Calculated properties

DD-RSH-CAM gives an Ag interstitial (Agᵢ) in diamond-cubic germanium in Fd-3m, cubic a shortest Ag–Ge separation, defect charge +1 of 2.59 Å. r2SCAN gives Ag at the Si position (AgSi) in zinc-blende GeSi a shortest Ag–Ge separation, defect charge 0 of 2.44 Å, an off-center displacement of Ag (charge state 0) of 0.02 Å, a shortest Ag–Ge separation, defect charge -1 of 2.42 Å, an off-center displacement of Ag (charge state -1) of 0.02 Å, a shortest Ag–Ge separation, defect charge -2 of 2.41 Å and an off-center displacement of Ag (charge state -2) of 0.04 Å.